First-principles data

| Crystal | System | Functional | Remark | Result |
|---|---|---|---|---|
| amorphous Si3N4 film surface with NH2 and NH site densities of 4.3 and 4.3 nm⁻², respectively | bis(ethylcyclopentadienyl)ruthenium adsorbed on a full inhibitor layer of dichlorodimethylsilane (bound by SiMe2Cl2 + H* → SiC2H6Cl* + HCl; 2.6 per nm²), less one molecule per cell,, A = 1.16 nm², P = 10 Pa | transition-state theory on optB88-vdW//r2SCAN+rVV10 | not checked against measurements; one patch of a glass that a learned potential made; the slab has a lower form; with estimated vibrations | log10 of the equilibrium fractional coverage by the intact molecule at 250 °C, ignoring reactions -4.2 |
| chlorinated monoclinic HfO2(-111), with 2.3 terminal Cl and 6.9 bridging Cl per nm² | (dimethylamino)trimethylsilane adsorbed, 1.31 nm² cell, gas at 10 Pa | transition-state theory on rev-vdW-DF2//r2SCAN+rVV10 | not checked against measurements; includes the strain of a crowded layer | log10 of the equilibrium fractional coverage by the intact molecule at 250 °C, ignoring reactions -9.6 |
| methylated amorphous SiO2 (a model of SiOCH), with 2.8 Si-CH3 and 1.4 OH per nm² | dichlorobis(cyclopentadienyl)hafnium adsorbed, 1.45 nm² cell, gas at 10 Pa | transition-state theory on HSE06-D3(BJ)//r2SCAN+rVV10 | not checked against measurements; one patch of a glass that a learned potential made; the slab may have a lower form | log10 of the equilibrium fractional coverage by the intact molecule at 250 °C, ignoring reactions -5.2 |
| amorphous TiO2 with 4.1×10¹⁴ OH/cm² | MoOCl4 adsorbed, A = 1.46 nm², P = 10 Pa | transition-state theory on optB88-vdW//r2SCAN+rVV10 | not checked against measurements; one patch of a glass that a learned potential made | log10 of the equilibrium fractional coverage by the intact molecule at 250 °C, ignoring reactions -3.5 |
| amorphous Al2O3 with 7.2×10¹⁴ OH/cm² | MoCl5 adsorbed on a full inhibitor layer of butanoic acid (bound by nPrCOOH + OH* → C4H7O2* + H2O; 4.5 per nm²), less one molecule per cell,, A = 1.11 nm², P = 10 Pa | transition-state theory on r2SCAN+rVV10 | not checked against measurements; one patch of a glass that a learned potential made; the reference layer relaxed to a lower form; the slab has a lower form; with estimated vibrations | log10 of the equilibrium fractional coverage by the intact molecule at 400 °C, ignoring reactions -2.2 |
| OH-covered wurtzite CoO(0001) (5.7 bridging OH/nm²) as a model for the native oxide on Co | HfCl4 adsorbed on a full inhibitor layer of acetic acid (bound by AcOH + OH* → C2H3O2* + H2O; 5.7 per nm²), less one molecule per cell,, A = 1.40 nm², P = 10 Pa | transition-state theory on optB88-vdW//r2SCAN+rVV10 | not checked against measurements; this method nearly closes the oxide's gap; with estimated vibrations | log10 of the equilibrium fractional coverage by the intact molecule at 250 °C, ignoring reactions 0.0 |
| amorphous Ta2O5 with 4.7×10¹⁴ OH/cm² | MoCl5 adsorbed on a full inhibitor layer of butanethiol (bound by BuSH + OH* → C4H9S* + H2O; 3.1 per nm²), A = 1.27 nm², P = 10 Pa | transition-state theory on HSE06-D3(BJ)//r2SCAN+rVV10 | not checked against measurements; one patch of a glass that a learned potential made; other bonds change too; the slab has a lower form; with estimated vibrations | log10 of the equilibrium fractional coverage by the intact molecule at 400 °C, ignoring reactions -2.7 |
| bare W(110) | (cyclopentadienyl)trimethoxohafnium adsorbed on a full inhibitor layer of acetylacetone (enol) (bound by Hacac → C5H7O2* + ½ H2; 2.7 per nm²), 1.48 nm² cell, gas at 10 Pa | transition-state theory on rev-vdW-DF2//r2SCAN+rVV10 | not checked against measurements; with estimated vibrations | log10 of the equilibrium fractional coverage by the intact molecule at 250 °C, ignoring reactions -10.1 |
| native oxide of tungsten, modeled as amorphous WO3 with 4.1 OH per nm² | tetrakis(dimethylamido)hafnium adsorbed on a full inhibitor layer of bis(dimethylamino)dimethylsilane (bound by SiMe2(NMe2)2 + 2 H* → SiC4H13N* + C2H7N; 2.0 per nm²), A = 1.46 nm², P = 10 Pa | transition-state theory on rev-vdW-DF2//r2SCAN+rVV10 | not checked against measurements; one patch of a glass that a learned potential made; other bonds change too; with estimated vibrations | log10 of the equilibrium fractional coverage by the intact molecule at 250 °C, ignoring reactions -9.8 |
| clean TiN(100) | tetrakis(dimethylamido)zirconium adsorbed on a full inhibitor layer of acetic acid (bound by AcOH → C2H3O2* + ½ H2; 5.6 per nm²), A = 1.78 nm², P = 10 Pa | transition-state theory on rev-vdW-DF2//r2SCAN+rVV10 | not checked against measurements; its electronic state is in doubt; with estimated vibrations | log10 of the equilibrium fractional coverage by the intact molecule at 250 °C, ignoring reactions -12.8 |
| clean Co(0001) surface | MoO2Cl2 adsorbed on a full inhibitor layer of (dimethylamino)trimethylsilane (bound by SiMe3(NMe2) → SiC5H14N* + ½ H2; 2.0 per nm²), less one molecule per cell,, A = 1.47 nm², P = 10 Pa | transition-state theory on r2SCAN+rVV10 | not checked against measurements; with estimated vibrations | log10 of the equilibrium fractional coverage by the intact molecule at 400 °C, ignoring reactions 0.0 |
| disordered RuO2/Ru(0001) with 3.8 OH nm⁻², a stand-in for ruthenium's native oxide | HfCl4 adsorbed on a full inhibitor layer of acetic acid (bound by AcOH + OH* → C2H3O2* + H2O; 3.8 per nm²), A = 1.57 nm², P = 10 Pa | transition-state theory on optB88-vdW//r2SCAN+rVV10 | not checked against measurements; its electronic state is in doubt; one patch of a glass that a learned potential made; with estimated vibrations | log10 of the equilibrium fractional coverage by the intact molecule at 250 °C, ignoring reactions 0.0 |